{"formula": "NaSr3TaO6", "sg": "R-3c", "xc": "the Bethe-Salpeter equation for an X-ray absorption spectrum (on r2SCAN's bands)", "X-ray absorption cross section at the first maximum of the oxygen K edge from the Bethe–Salpeter equation [Mb]": 1.33}
{"formula": "BiZn2VO6", "sg": "P-1", "xc": "the Bethe-Salpeter equation for an X-ray absorption spectrum (on r2SCAN's bands)", "remark": "at one of O's 6 sites", "X-ray absorption cross section at the first maximum of the oxygen K edge from the Bethe–Salpeter equation [Mb]": 1.99}
{"formula": "YAB (yttrium aluminum borate)", "sg": "R32, #155", "xc": "the Bethe-Salpeter equation for an X-ray absorption spectrum (on r2SCAN's bands)", "remark": "at one of O's 3 sites", "X-ray absorption cross section at the first maximum of the oxygen K edge from the Bethe–Salpeter equation [Mb]": 1.33}
{"formula": "holmium(III) oxide", "sg": "Ia-3, #206", "xc": "the Bethe-Salpeter equation for an X-ray absorption spectrum (on r2SCAN's bands)", "X-ray absorption cross section at the first maximum of the oxygen K edge from the Bethe–Salpeter equation [Mb]": 1.78}
{"formula": "BiGaO₃", "sg": "Pcca, #54", "xc": "the Bethe-Salpeter equation for an X-ray absorption spectrum (on r2SCAN's bands)", "remark": "at one of O's 2 sites", "X-ray absorption cross section at the first maximum of the oxygen K edge from the Bethe–Salpeter equation [Mb]": 2.25}
{"formula": "SrNb₂O₄", "sg": "Pbcm, #57", "xc": "the Bethe-Salpeter equation for an X-ray absorption spectrum (on r2SCAN's bands)", "remark": "at one of O's 3 sites", "X-ray absorption cross section at the first maximum of the oxygen K edge from the Bethe–Salpeter equation [Mb]": 2.66}
{"formula": "Cs₂PbO₂", "sg": "P-1, #2", "xc": "the Bethe-Salpeter equation for an X-ray absorption spectrum (on r2SCAN's bands)", "remark": "at one of O's 4 sites", "X-ray absorption cross section at the first maximum of the oxygen K edge from the Bethe–Salpeter equation [Mb]": 2.44}
{"formula": "Ba₄CaCu₂O₆(CO₃)", "sg": "Pmm2, #25", "xc": "the Bethe-Salpeter equation for an X-ray absorption spectrum (on r2SCAN's bands)", "X-ray absorption cross section at the first maximum of the oxygen K edge from the Bethe–Salpeter equation [Mb]": 1.68}
{"formula": "BaGa2Sb2O7", "sg": "R32", "xc": "the Bethe-Salpeter equation for an X-ray absorption spectrum (on r2SCAN's bands)", "remark": "at one of O's 2 sites", "X-ray absorption cross section at the first maximum of the oxygen K edge from the Bethe–Salpeter equation [Mb]": 1.68}
{"formula": "La₂Bi₄O₉", "sg": "C2, #5", "xc": "the Bethe-Salpeter equation for an X-ray absorption spectrum (on r2SCAN's bands)", "remark": "at one of O's 5 sites", "X-ray absorption cross section at the first maximum of the oxygen K edge from the Bethe–Salpeter equation [Mb]": 1.71}
{"formula": "Nd₂HgO₄", "sg": "C2/m, #12", "case": "element: O, site: O4", "xc": "the Bethe-Salpeter equation for an X-ray absorption spectrum (on r2SCAN's bands)", "remark": "at one of O's 4 sites", "X-ray absorption cross section at the first maximum of the oxygen K edge from the Bethe–Salpeter equation [Mb]": 2.03}
{"formula": "wulfenite (PbMoO4)", "sg": "I41/a", "xc": "the Bethe-Salpeter equation for an X-ray absorption spectrum (on r2SCAN's bands)", "X-ray absorption cross section at the first maximum of the oxygen K edge from the Bethe–Salpeter equation [Mb]": 2.39}
{"formula": "Ti2Sn3O10", "sg": "Cmm2", "xc": "the Bethe-Salpeter equation for an X-ray absorption spectrum (on r2SCAN's bands)", "remark": "at one of O's 10 sites", "X-ray absorption cross section at the first maximum of the oxygen K edge from the Bethe–Salpeter equation [Mb]": 0.87}
{"formula": "monazite-type bismuth(III) phosphate", "case": "element: O, site: O3", "xc": "the Bethe-Salpeter equation for an X-ray absorption spectrum (on r2SCAN's bands)", "remark": "at one of O's 4 sites", "X-ray absorption cross section at the first maximum of the oxygen K edge from the Bethe–Salpeter equation [Mb]": 1.37}
{"formula": "Ca₂Ni₃O₈", "sg": "C2/m, #12", "case": "element: O, site: O2", "xc": "the Bethe-Salpeter equation for an X-ray absorption spectrum (on r2SCAN's bands)", "remark": "at one of O's 3 sites", "X-ray absorption cross section at the first maximum of the oxygen K edge from the Bethe–Salpeter equation [Mb]": 3.86}
{"formula": "silver selenate", "sg": "Fddd, #70", "xc": "the Bethe-Salpeter equation for an X-ray absorption spectrum (on r2SCAN's bands)", "X-ray absorption cross section at the first maximum of the oxygen K edge from the Bethe–Salpeter equation [Mb]": 1.78}